First-principles data

* low-density a-InGaZnO4 (ρ = 4.75 g/cm³), Ga atom (bonded to 5 O; 2.51 Å from the defect) at interstitial H (charge +1; as a hydroxyl; nearest metals Ga at 2.5 Å, In at 2.8 Å, In at 2.9 Å, In at 3.0 Å and In at 3.0 Å): r2SCAN (remark: such values missed their lab check; a learned potential made the glass; includes a lasting rearrangement of the glass) ⁷¹Ga C_Q -11.0 MHz, EFG asymmetry parameter η 0.51